r²SCAN+rVV10 predicts that MeCHO adsorbed on bare TiN(100) (coverage 0.86 per nm², intact) has a shortest interfacial C-Ti bond, adsorbate C to substrate Ti of 2.24 Å, a shortest interfacial O-Ti bond, adsorbate O to substrate Ti of 1.83 Å, a maximum adsorption-induced C–O bond length change of 0.230 Å, a largest-magnitude change in C-C bond length on adsorption (signed) of 0.019 Å and a maximum adsorption-induced C–H bond length change of 0.013 Å.